Computed values

- α-quartz SiO2 (P3221), Ga on Si's site next to Zr on Si's site, net spin 2 μB at charge +1 and 1 μB at charge 0, in a metastable form at charge 0: DFT-r2SCAN (remark: it has rearranged away from the named sites; the same atoms are lower as another defect; the carrier changes its orbital on the way; one vibration describes it poorly; one charge would lose its carrier to a band; from an extrapolated curve; such barriers missed their lab check, and real ones can be far lower) Marcus-theory energy barrier to hole capture, initial charge 0 0.76 eV
- 4H-SiC (P63mc), Sc on Si's site next to a vacancy of C, on the hexagonal site of C and the quasi-cubic site of Si, net spin 0 μB at charge +1 and 1 μB at charge 0: DFT-HSE06 (remark: such barriers missed their lab check, and real ones can be far lower) Marcus electron-capture barrier, q = +1 0.65 eV, height of the crossing point above the initial-state minimum in the configuration coordinate diagram, hole capture at q = 0 0.59 eV, Marcus-theory energy barrier to hole capture, initial charge 0 0.57 eV
- monoclinic HfO2 (P2_1/c), Lu–In defect pair (Lu_Hf–In_Hf), spin-polarized, total moment 0 μB at charge state 0 and 1 μB at charge state -1: DD-r2SCAN (remark: one charge is never the lowest (negative U); the carrier changes its orbital on the way; one vibration describes it poorly; the host also self-traps holes; from an extrapolated curve; such barriers missed their lab check, and real ones can be far lower) Marcus-theory energy barrier to hole capture, initial charge -1 0.21 eV
- cuprite (Cu2O), N atom occupying an O lattice site, spin-polarized, total moment 1 μB at charge state 0 and 0 μB at charge state -1: HISS (remark: the carrier changes its orbital on the way; such barriers missed their lab check, and real ones can be far lower) Marcus-theory energy barrier to hole capture, initial charge -1 1.22 eV
- rhombohedral LaAlO3, Co atom occupying an Al lattice site, total magnetic moment 0 μB for q = 0 and 1 μB for q = -1, metastable configuration at q = -1: DFT-HSE06 (remark: a lower electronic state was found; such barriers missed their lab check, and real ones can be far lower) Marcus electron-capture barrier, q = 0 0.18 eV, height of the crossing point above the initial-state minimum in the configuration coordinate diagram, hole capture at q = -1 0.78 eV, Marcus-theory energy barrier to hole capture, initial charge -1 0.65 eV
- monoclinic Ga2O3, Sr atom occupying a Ga lattice site, at the Ga site with 6 O neighbors (average distance 2.00 Å), spin moment 1 μB in the +2 charge state and 2 μB in the +1 charge state: HISS (remark: the same atoms are lower as another defect; the spin is unsure; may be a broken-symmetry spin state; the carrier's state changes on the way, so the curve is extrapolated; such barriers missed their lab check, and real ones can be far lower) Marcus electron-capture barrier, q = +2 2.11 eV
- BN (F-43m), vanadium (V, which isn't a vacancy) on B's site, net spin 1 μB at charge +1 and 2 μB at charge 0: DFT-HSE06 (remark: such barriers missed their lab check, and real ones can be far lower) Marcus-theory energy barrier to hole capture, initial charge 0 0.92 eV
- wurtzite GaN, vacancy–Mg defect pair (V_Ga–Mg_Ga), total magnetic moment 2 μB for q = 0 and 3 μB for q = -1, metastable configuration at q = 0: DD-r2SCAN (remark: may be a broken-symmetry spin state; the spin is unsure; the carrier's state changes on the way, so the curve is extrapolated; the carrier changes its orbital on the way; such barriers missed their lab check, and real ones can be far lower) Marcus electron-capture barrier, q = 0 1.52 eV
- zinc-blende Si0.5Ge0.5 (F-43m), vacancy–P defect pair (V_Si–P_Si), ordered compound, not a random alloy, M_tot(q = 0) = 1 μB, M_tot(q = -1) = 2 μB: HISS (remark: the spin is unsure; the same atoms are lower as another defect; other motions may carry the capture; such barriers missed their lab check, and real ones can be far lower) Marcus electron-capture barrier, q = 0 0.28 eV
- diamond cubic Si, F–Se defect pair (F_i–Se_Si), spin-polarized, total moment 0 μB at charge state +1 and 1 μB at charge state 0: DFT-r2SCAN (remark: it has rearranged away from the named sites; depends on the cell's size; such barriers missed their lab check, and real ones can be far lower) Marcus electron-capture barrier, q = +1 0.02 eV
- alpha-Al2O3 (R-3c), Au atom occupying an Al lattice site, spin-polarized, total moment 1 μB at charge state +1 and 2 μB at charge state 0: DFT-HSE06 (remark: such barriers missed their lab check, and real ones can be far lower) Marcus-theory energy barrier to hole capture, initial charge 0 0.21 eV
- bixbyite In2O3, Se atom occupying an O lattice site, total magnetic moment 1 μB for q = +3 and 0 μB for q = +2, metastable configuration at q = +3: DFT-r2SCAN (remark: it has rearranged away from the named sites; one charge is never the lowest (negative U); one charge would lose its carrier to a band; the host also self-traps holes; from an extrapolated curve; such barriers missed their lab check, and real ones can be far lower) Marcus-theory energy barrier to hole capture, initial charge +2 0.50 eV
- ZnTe (F-43m), Sn on Zn's site, net spin 0 μB at charge +2 and 1 μB at charge +1: DFT-HSE06 (remark: such barriers missed their lab check, and real ones can be far lower) Marcus electron-capture barrier, q = +2 1.08 eV, height of the crossing point above the initial-state minimum in the configuration coordinate diagram, hole capture at q = +1 0.18 eV, Marcus-theory energy barrier to hole capture, initial charge +1 0.13 eV
- zinc-blende GaP (F-43m), P self-interstitial, total magnetic moment 0 μB for q = +1 and 1 μB for q = 0, metastable configuration at q = 0: DD-r2SCAN (remark: the carrier changes its orbital on the way; such barriers missed their lab check, and real ones can be far lower) Marcus-theory energy barrier to hole capture, initial charge 0 0.76 eV
- wurtzite AlN (P6_3mc), Y atom occupying an Al lattice site, spin-polarized, total moment 1 μB at charge state +1 and 0 μB at charge state 0: DFT-r2SCAN (remark: one charge would lose its carrier to a band; from an extrapolated curve; such barriers missed their lab check, and real ones can be far lower) Marcus-theory energy barrier to hole capture, initial charge 0 0.27 eV
- ordered Hf0.5Zr0.5O2 (Pc), interstitial N atom, total magnetic moment 1 μB for q = +4 and 0 μB for q = +3, metastable configuration at q = +3: DFT-r2SCAN (remark: one charge is never the lowest (negative U); one charge would lose its carrier to a band; from an extrapolated curve; such barriers missed their lab check, and real ones can be far lower) Marcus electron-capture barrier, q = +4 1.53 eV
- zinc-blende AlAs, As monovacancy, spin-polarized, total moment 0 μB at charge state +1 and 1 μB at charge state 0: DFT-r2SCAN (remark: one charge is never the lowest (negative U); the carrier changes its orbital on the way; such barriers missed their lab check, and real ones can be far lower) Marcus electron-capture barrier, q = +1 0.01 eV, Marcus-theory energy barrier to hole capture, initial charge 0 0.19 eV
- MgO (Fm-3m), Zn on Mg's site, net spin 1 μB at charge +1 and 0 μB at charge 0: DD-r2SCAN (remark: the carrier changes its orbital on the way; such barriers missed their lab check, and real ones can be far lower) Marcus-theory energy barrier to hole capture, initial charge 0 0.01 eV
- rutile (TiO2), Tc atom occupying a Ti lattice site, spin-polarized, total moment 2 μB at charge state +1 and 3 μB at charge state 0: DD-r2SCAN (remark: depends on the cell's size; the host also self-traps holes; such barriers missed their lab check, and real ones can be far lower) Marcus-theory energy barrier to hole capture, initial charge 0 0.08 eV
- diamond-cubic Ge (Fd-3m), Bi on Ge's site next to P on Ge's site, net spin 1 μB at charge +1 and 0 μB at charge 0: HISS (remark: one charge is never the lowest (negative U); it has rearranged away from the named sites; one vibration describes it poorly; such barriers missed their lab check, and real ones can be far lower) Marcus electron-capture barrier, q = +1 0.00 eV, height of the crossing point above the initial-state minimum in the configuration coordinate diagram, hole capture at q = 0 0.04 eV, Marcus-theory energy barrier to hole capture, initial charge 0 0.01 eV
- cubic Y2O3 (Ia-3), interstitial O, net spin 1 μB at charge +1 and 0 μB at charge 0: DD-r2SCAN (remark: from an extrapolated curve; such barriers missed their lab check, and real ones can be far lower) Marcus electron-capture barrier, q = +1 2.21 eV
- hexagonal La2O3 (P-3m1), F on O's site, on the O site with 6 La neighbours at a mean 2.73 Å, net spin 1 μB at charge 0 and 0 μB at charge -1, in a metastable form at charge -1: HISS (remark: from an extrapolated curve; such barriers missed their lab check, and real ones can be far lower) Marcus electron-capture barrier, q = 0 0.10 eV
- cubic diamond (C), substitutional Au, spin-polarized, total moment 1 μB at charge state +2 and 2 μB at charge state +1: HISS (remark: the spin is unsure; such barriers missed their lab check, and real ones can be far lower) Marcus-theory energy barrier to hole capture, initial charge +1 0.34 eV
- zinc-blende CdTe (F-43m), Mo on Cd's site, net spin 2 μB at charge +2 and 3 μB at charge +1: HISS (remark: such barriers missed their lab check, and real ones can be far lower) Marcus electron-capture barrier, q = +2 0.78 eV, height of the crossing point above the initial-state minimum in the configuration coordinate diagram, hole capture at q = +1 0.00 eV, Marcus-theory energy barrier to hole capture, initial charge +1 0.00 eV